DFT results

* In2TiO5 (Cmcm): DFT-HSE06 calculated band gap 4.18 eV
* Ba2CdBi2 (Cmc21): r2SCAN+SOC heat of formation -0.95 eV/atom
* In5Al3N8 (Cm): r2SCAN+rVV10 heat of formation -0.64 eV/atom
* Ba2AsI (R3m): DFT-r2SCAN crystal density 4.676 g/cm³, average nearest-neighbor distance ⟨dNN⟩ 3.370 Å, a-axis lattice constant 4.774 Å, unit-cell edge length c 25.72 Å, average Ba-site bond length (3 nearest neighbors) 3.253 Å